{"formula": "alpha-SnO", "sg": "P4/nmm", "case": "-1.5% biaxial strain in the (001) plane", "xc": "rev-vdW-DF2", "strain normal to the (001) plane [%]": 1.249}
{"formula": "cubic HfPtSi", "sg": "F-43m, No. 216", "case": "+1% [001] uniaxial strain", "xc": "GW (G0W0@PBE)", "computed band gap [eV]": 1.58}